Computed values

An O atom (bonded to 1 In and 2 Ga; 2.51 Å from the defect) at interstitial H (charge +1; as a hydroxyl; nearest metals In at 2.5 Å, Ga at 2.5 Å, Ga at 2.7 Å, Ga at 3.1 Å and Ga at 3.1 Å) in amorphous In-Ga oxide (In:Ga = 1:1) was studied in DFT (r2SCAN) (remark: not checked against measurements; a learned potential made the glass; includes a lasting rearrangement of the glass; without the cell's charged background, about 0.2 eV higher per unit of positive charge; with the core hole its sign may differ), where its initial-state O 1s core-level binding energy shift relative to the O average in the defect-free film equals 0.74 eV and its initial-state chemical shift of the O 1s XPS binding energy from the same atom's defect-free value equals 0.44 eV.
Within DFT (r2SCAN), an O atom (bonded to 3 In and 1 Ga; 2.98 Å from the defect) at interstitial H (charge -1; as H on metal; nearest metals Zn at 1.6 Å, In at 1.9 Å, In at 3.1 Å, In at 3.3 Å and Zn at 3.5 Å) in In-Ga-Zn oxide (amorphous, 2:1:3 metal atomic ratio) (remark: not checked against measurements; a learned potential made the glass; usually not the lowest form at this charge; without the cell's charged background, about 0.2 eV higher per unit of positive charge; with the core hole its sign may differ) is found to have an initial-state O 1s core-level binding energy shift relative to the O average in the defect-free film of -0.03 eV and an initial-state chemical shift of the O 1s XPS binding energy from the same atom's defect-free value of 0.01 eV.
An O atom (bonded to 3 Ga; 3.75 Å from the defect) at interstitial H (charge -1; as H on metal; nearest metals Zn at 1.7 Å, Ga at 1.7 Å, Zn at 2.8 Å, Ga at 3.1 Å and Ga at 3.1 Å) in amorphous Ga-Zn mixed oxide with a molar Ga-to-Zn ratio of 5:1 was studied in DFT (r2SCAN) (remark: not checked against measurements; a learned potential made the glass; usually not the lowest form at this charge; without the cell's charged background, about 0.2 eV higher per unit of positive charge; with the core hole its sign may differ), where its initial-state O 1s core-level binding energy shift relative to the O average in the defect-free film equals -0.04 eV and its initial-state chemical shift of the O 1s XPS binding energy from the same atom's defect-free value equals -0.26 eV.
Within DFT (r2SCAN), an O atom (bonded to 4 Zn; 3.55 Å from the defect) at an O vacancy (charge 0; the missing O was bonded to 4 Zn; nearest metals Zn at 1.5 Å, Zn at 1.7 Å, Zn at 2.4 Å, Zn at 2.9 Å and Zn at 3.0 Å) in amorphous Ga-Zn mixed oxide with a molar Ga-to-Zn ratio of 1:5 (remark: not checked against measurements; a learned potential made the glass; includes a lasting rearrangement of the glass; with the core hole its sign may differ) is found to have an initial-state O 1s core-level binding energy shift relative to the O average in the defect-free film of -0.10 eV and an initial-state chemical shift of the O 1s XPS binding energy from the same atom's defect-free value of -0.01 eV.
Within DFT (r2SCAN), an O atom (bonded to 3 Ga; 3.80 Å from the defect) at an O vacancy holding two H (charge 0; as two H on metals; the missing O was bonded to 3 Ga; nearest metals Ga at 1.6 Å, Ga at 2.0 Å, Ga at 2.1 Å, Ga at 3.0 Å and Ga at 3.6 Å) in amorphous Ga2O3 (remark: not checked against measurements; a learned potential made the glass; with the core hole its sign may differ) is found to have an initial-state O 1s core-level binding energy shift relative to the O average in the defect-free film of -0.30 eV and an initial-state chemical shift of the O 1s XPS binding energy from the same atom's defect-free value of 0.00 eV.
An O atom (bonded to 2 In and 1 Ga; 3.82 Å from the defect) at an O vacancy with one H 3.6 Å away (charge -1; as H on metal; the missing O was bonded to 2 In and 1 Zn; the metals nearest to the vacant site are In at 1.6 Å, In at 2.1 Å, In at 2.2 Å, Zn at 2.6 Å and Zn at 3.1 Å) in amorphous In-Ga-Zn oxide (In:Ga:Zn = 3:1:1) was studied in DFT (r2SCAN) (remark: not checked against measurements; a learned potential made the glass; it may ionize in a larger cell; metals trap two of the electrons, and in HSE06 such forms are almost never as stable as charge +1; without the cell's charged background, about 0.2 eV higher per unit of positive charge; with the core hole its sign may differ), where its initial-state O 1s core-level binding energy shift relative to the O average in the defect-free film equals 0.26 eV and its initial-state chemical shift of the O 1s XPS binding energy from the same atom's defect-free value equals 0.22 eV.
Within DFT (r2SCAN), an O atom (bonded to 1 In and 3 Zn; 3.20 Å from the defect) at an O vacancy holding one H (charge -1; as H on metal; the missing O was bonded to 1 In and 2 Zn; nearest metals Zn at 1.7 Å, Zn at 1.9 Å, In at 2.1 Å, Zn at 3.3 Å and Zn at 3.5 Å) in amorphous In-Zn mixed oxide with a molar In-to-Zn ratio of 1:1 (remark: not checked against measurements; a learned potential made the glass; it may ionize in a larger cell; metals trap two of the electrons, and in HSE06 such forms are almost never as stable as charge +1; without the cell's charged background, about 0.2 eV higher per unit of positive charge; with the core hole its sign may differ) is found to have an initial-state O 1s core-level binding energy shift relative to the O average in the defect-free film of 0.08 eV and an initial-state chemical shift of the O 1s XPS binding energy from the same atom's defect-free value of 0.01 eV.
An O atom (bonded to 2 In, 1 Ga and 1 Zn; 3.39 Å from the defect) at an O vacancy with one H 2.8 Å away (charge -1; as H on metal; the missing O was bonded to 3 In; the metals nearest to the vacant site are In at 1.9 Å, In at 2.0 Å, In at 2.5 Å, In at 3.1 Å and In at 3.2 Å) in amorphous In-Ga-Zn oxide (In:Ga:Zn = 4:2:3) was studied in DFT (r2SCAN) (remark: not checked against measurements; a learned potential made the glass; metals trap two of the electrons, and in HSE06 such forms are almost never as stable as charge +1; without the cell's charged background, about 0.2 eV higher per unit of positive charge; with the core hole its sign may differ), where its initial-state O 1s core-level binding energy shift relative to the O average in the defect-free film equals -0.17 eV and its initial-state chemical shift of the O 1s XPS binding energy from the same atom's defect-free value equals 0.07 eV.
An O atom (bonded to 4 In; 2.94 Å from the defect) at an O vacancy holding one H (charge +1; as H on metal; the missing O was bonded to 4 In; nearest metals In at 2.0 Å, In at 2.2 Å, In at 2.3 Å, In at 2.6 Å and In at 3.6 Å) in amorphous In-Ga mixed oxide with a molar In-to-Ga ratio of 2:1 was studied in DFT (r2SCAN) (remark: not checked against measurements; a learned potential made the glass; without the cell's charged background, about 0.2 eV higher per unit of positive charge; with the core hole its sign may differ), where its initial-state O 1s core-level binding energy shift relative to the O average in the defect-free film equals -0.14 eV and its initial-state chemical shift of the O 1s XPS binding energy from the same atom's defect-free value equals 0.08 eV.
Within DFT (r2SCAN), an O atom (bonded to 1 Ga and 2 Zn; 3.45 Å from the defect) at interstitial H (charge -1; as H on metal; nearest metals Zn at 1.6 Å, Zn at 1.7 Å, Zn at 2.0 Å, Zn at 2.7 Å and Zn at 3.4 Å) in amorphous Ga-Zn mixed oxide with a molar Ga-to-Zn ratio of 1:2 (remark: not checked against measurements; a learned potential made the glass; usually not the lowest form at this charge; without the cell's charged background, about 0.2 eV higher per unit of positive charge; with the core hole its sign may differ) is found to have an initial-state O 1s core-level binding energy shift relative to the O average in the defect-free film of -0.41 eV and an initial-state chemical shift of the O 1s XPS binding energy from the same atom's defect-free value of -0.12 eV.
An O atom (bonded to 2 Ga and 1 Zn; 3.32 Å from the defect) at an O vacancy (charge +2; the missing O was bonded to 2 Ga and 2 Zn; nearest metals Ga at 2.1 Å, Ga at 2.3 Å, Zn at 2.4 Å, Zn at 2.7 Å and Ga at 3.6 Å) in amorphous Ga-Zn mixed oxide with a molar Ga-to-Zn ratio of 2:1 was studied in DFT (r2SCAN) (remark: not checked against measurements; a learned potential made the glass; without the cell's charged background, about 0.2 eV higher per unit of positive charge; with the core hole its sign may differ), where its initial-state O 1s core-level binding energy shift relative to the O average in the defect-free film equals 0.26 eV and its initial-state chemical shift of the O 1s XPS binding energy from the same atom's defect-free value equals 0.29 eV.
Within DFT (r2SCAN), an O atom (bonded to 1 In and 2 Ga; 2.42 Å from the defect) at interstitial H (charge -1; as H on metal; nearest metals Ga at 1.6 Å, Zn at 1.8 Å, Ga at 2.8 Å, Ga at 2.9 Å and Ga at 3.0 Å) in In-Ga-Zn oxide (amorphous, 1:4:1 metal atomic ratio) (remark: not checked against measurements; a learned potential made the glass; usually not the lowest form at this charge; without the cell's charged background, about 0.2 eV higher per unit of positive charge; with the core hole its sign may differ) is found to have an initial-state O 1s core-level binding energy shift relative to the O average in the defect-free film of -0.92 eV and an initial-state chemical shift of the O 1s XPS binding energy from the same atom's defect-free value of -0.51 eV.
Within DFT (r2SCAN), an O atom (bonded to 2 In and 1 Ga; 2.82 Å from the defect) at interstitial H (charge -1; as H on metal; nearest metals Zn at 1.7 Å, In at 1.8 Å, In at 2.6 Å, In at 3.3 Å and Ga at 3.7 Å) in amorphous In-Ga-Zn oxide (In:Ga:Zn = 3:2:1) (remark: not checked against measurements; a learned potential made the glass; usually not the lowest form at this charge; without the cell's charged background, about 0.2 eV higher per unit of positive charge; with the core hole its sign may differ) is found to have an initial-state O 1s core-level binding energy shift relative to the O average in the defect-free film of -0.64 eV and an initial-state chemical shift of the O 1s XPS binding energy from the same atom's defect-free value of -0.27 eV.
An O atom (bonded to 4 Zn; 2.65 Å from the defect) at interstitial H (charge -1; as a hydroxyl; nearest metals Zn at 2.5 Å, Zn at 2.6 Å, Zn at 2.7 Å, Zn at 2.7 Å and In at 2.9 Å) in amorphous In-Zn mixed oxide with a molar In-to-Zn ratio of 1:3 was studied in DFT (r2SCAN) (remark: not checked against measurements; a learned potential made the glass; it may ionize in a larger cell; metals trap two of the electrons, and in HSE06 such forms are almost never as stable as charge +1; includes a lasting rearrangement of the glass; without the cell's charged background, about 0.2 eV higher per unit of positive charge; with the core hole its sign may differ), where its initial-state O 1s core-level binding energy shift relative to the O average in the defect-free film equals -0.47 eV and its initial-state chemical shift of the O 1s XPS binding energy from the same atom's defect-free value equals -0.10 eV.
An O atom (bonded to 2 In, 1 Ga and 1 Zn; to 1 In, 1 Ga and 1 Zn without the defect; 2.62 Å from the defect) at interstitial H (charge -1; as H on metal; nearest metals In at 1.9 Å, In at 2.0 Å, Ga at 3.0 Å, Ga at 3.2 Å and In at 3.4 Å) in amorphous In-Ga-Zn oxide (In:Ga:Zn = 2:3:1) was studied in DFT (r2SCAN) (remark: not checked against measurements; a learned potential made the glass; the structure isn't a minimum in HSE06; usually not the lowest form at this charge; without the cell's charged background, about 0.2 eV higher per unit of positive charge; with the core hole its sign may differ), where its initial-state O 1s core-level binding energy shift relative to the O average in the defect-free film equals 0.31 eV and its initial-state chemical shift of the O 1s XPS binding energy from the same atom's defect-free value equals 0.14 eV.
An O atom (bonded to 2 In and 1 Ga; 2.82 Å from the defect) at an O vacancy (charge 0; the missing O was bonded to 1 In and 3 Ga; nearest metals Ga at 1.6 Å, Ga at 1.7 Å, Ga at 2.3 Å, In at 2.7 Å and Ga at 3.2 Å) in amorphous In-Ga mixed oxide with a molar In-to-Ga ratio of 1:2 was studied in DFT (r2SCAN) (remark: not checked against measurements; a learned potential made the glass; with the core hole its sign may differ), where its initial-state O 1s core-level binding energy shift relative to the O average in the defect-free film equals -0.43 eV and its initial-state chemical shift of the O 1s XPS binding energy from the same atom's defect-free value equals 0.18 eV.